DFT results

[r2SCAN ΔSCF on r2SCAN+rVV10 geometries] uncovered (111) face of palladium, Mg atom (in C5H5Mg; bonded to 5 C, and to 3 Pd of the surface) of reacted MgCp2 (split into C5H5Mg (on Pd) and C5H5 (on Pd)), surface concentration Γ = 0.95 nm⁻² (remark: its lab check passed, but had no case like this; its calibration, in a metal, may not carry over; other products may be lower): core-level Mg 2p3/2 binding energy (from the Fermi level, calibrated to one measured line) = 49.35 eV
[HSE06 ΔSCF on r2SCAN+rVV10 geometries] bare MgO(100), surface Mg atom (bonded to 5 O, and to F of the adsorbate; 2.2 Å below the adsorbate-free surface's top heavy atom; one of 2 alike) beside reacted hexafluorobutadiene (split into C4F5 (on Mg and O) and F (on Mg)), coverage 0.71 per nm² (remark: its lab check passed, but had no case like this; its calibration, in a metal, may not carry over; other products may be lower): core-level Mg 2p3/2 binding energy (from the vacuum level of the adsorbate-free surface, calibrated to one measured line) = 53.56 eV
[HSE06 ΔSCF on r2SCAN+rVV10 geometries] hydroxylated w-ZnO(101̄0), 3.0 OH_t + 3.0 OH_b + 3.0 H₂O per nm², Mg atom (in C5H5Mg; bonded to 5 C, and to 3 O of the surface) of the adsorbed product of the step O-H* + MgCp2 → O-Mg(C5H5)* + CpH, surface concentration Γ = 0.75 nm⁻² (remark: its lab check passed, but had no case like this; its calibration, in a metal, may not carry over; the product may have lower forms): core-level Mg 2p3/2 binding energy (from the vacuum level of the adsorbate-free surface, calibrated to one measured line) = 54.94 eV
[PBEsol ΔSCF on r2SCAN+rVV10 geometries] uncovered (100) face of copper, Mg atom (in C5H5Mg; bonded to 5 C, and to 4 Cu of the surface) of reacted MgCp2 (split into C5H5Mg (on Cu) and C5H5 (on Cu)), surface concentration Γ = 0.99 nm⁻² (remark: its lab check passed, but had no case like this; its calibration, in a metal, may not carry over; other products may be lower): core-level Mg 2p3/2 binding energy (from the Fermi level, calibrated to one measured line) = 49.76 eV